{"compound": "lanthanum platinum borocarbide (100)", "space_group": "I4/mmm", "system": "9.6 Å slab", "method": "LDA", "remark": "doubtful: it includes the strain energy of another functional's geometry", "surface energy σ [J m⁻²]": 2.08}
{"compound": "PbB2Se4", "space_group": "I422", "system": "(100) surface, 11.1 Å film", "method": "PBEsol", "surface energy σ [J m⁻²]": 0.24}
{"compound": "Pd3AsSe (001)", "space_group": "C2/m", "system": "12.8 Å slab", "method": "HSEsol", "remark": "doubtful: it includes the strain energy of another functional's geometry", "surface energy σ [J m⁻²]": 0.58}
{"compound": "WMo2Ge4Si2", "space_group": "Fmm2", "system": "(110) surface, 8.0 Å film", "method": "PBEsol", "surface energy σ [J m⁻²]": 2.21}
{"compound": "HfZr2N (100)", "space_group": "Cmc2_1", "system": "8.0 Å slab", "method": "r2SCAN", "surface energy σ [J m⁻²]": 2.18}
{"compound": "Fe9Ge (010)", "space_group": "C2/m", "system": "7.9 Å slab", "method": "r2SCAN", "surface energy σ [J m⁻²]": 2.30}
{"compound": "IrAsTe (001)", "space_group": "P2_1/c", "system": "15.5 Å slab", "method": "r2SCAN", "surface energy σ [J m⁻²]": 0.96}
{"compound": "CrZrCN", "space_group": "R3m", "system": "(11-20) surface, 7.9 Å film", "method": "HSE06", "remark": "not the ground state; doubtful: it includes the strain energy of another functional's geometry", "surface energy σ [J m⁻²]": 3.82}
{"compound": "CrRh2 (101)", "space_group": "I4/mmm", "system": "12.9 Å slab", "method": "MS-PBEl", "remark": "doubtful: it includes the strain energy of another functional's geometry", "surface energy σ [J m⁻²]": 2.63}
{"compound": "FeB-type zirconium monosilicide (110)", "system": "5.0 Å slab", "method": "LDA", "remark": "doubtful: it includes the strain energy of another functional's geometry", "surface energy σ [J m⁻²]": 2.18}
{"compound": "Ag4CuIn (110)", "space_group": "P4/mmm", "system": "6.3 Å slab", "method": "optPBE-vdW", "remark": "doubtful: it includes the strain energy of another functional's geometry", "surface energy σ [J m⁻²]": 0.85}
{"compound": "PdNiCu4 (110)", "space_group": "P4/mmm", "system": "9.4 Å slab", "method": "WC", "remark": "doubtful: it includes the strain energy of another functional's geometry", "surface energy σ [J m⁻²]": 2.16}
{"compound": "SrAuP", "space_group": "P213", "system": "(001) surface, 6.5 Å film", "method": "HISS", "remark": "doubtful: it includes the strain energy of another functional's geometry", "surface energy σ [J m⁻²]": 0.79}
{"compound": "Fe4Ni3 (11-20)", "space_group": "R3m", "system": "6.2 Å slab", "method": "EAM (force field)", "surface energy σ [J m⁻²]": 1.82}
{"compound": "YAlC (110)", "space_group": "Cmcm", "system": "13.0 Å slab", "method": "PET-OMAD-S (machine-learned potential)", "surface energy σ [J m⁻²]": 2.08}
{"compound": "MgIn2As2 (10-10)", "space_group": "P6_3/mmc", "system": "10.5 Å slab", "method": "PBEsol", "surface energy σ [J m⁻²]": 0.97}
{"compound": "SrMg5In2 (010)", "space_group": "Immm", "system": "8.7 Å slab", "method": "HSEsol", "remark": "doubtful: it includes the strain energy of another functional's geometry", "surface energy σ [J m⁻²]": 0.67}
{"compound": "AuAg3 (001)", "space_group": "Cmcm", "system": "9.4 Å slab", "method": "r2SCAN", "surface energy σ [J m⁻²]": 0.88}
{"compound": "Co2Ni3 (0001)", "space_group": "R-3m", "system": "10.0 Å slab", "method": "MEAM (force field)", "surface energy σ [J m⁻²]": 1.58}
{"compound": "Ta10W", "space_group": "C2/m", "system": "(001) surface, 18.5 Å film", "method": "HSE03", "remark": "doubtful: it includes the strain energy of another functional's geometry", "surface energy σ [J m⁻²]": 2.99}
{"compound": "Ba3RuN3 (0001)", "space_group": "P6_3/m", "system": "8.2 Å slab", "method": "r2SCAN", "surface energy σ [J m⁻²]": 0.58}
{"compound": "Mg6AuGa", "space_group": "I4/mmm", "system": "(100) surface, 4.9 Å film", "method": "r2SCAN+D3(BJ)", "surface energy σ [J m⁻²]": 0.84}
{"compound": "WCr8 (110)", "space_group": "I4/mmm", "system": "6.1 Å slab", "method": "r2SCAN", "surface energy σ [J m⁻²]": 3.65}
{"compound": "Au2GaSb (110)", "space_group": "I-42d", "system": "9.6 Å slab", "method": "rMS-RPBEl", "remark": "doubtful: it includes the strain energy of another functional's geometry", "surface energy σ [J m⁻²]": 0.38}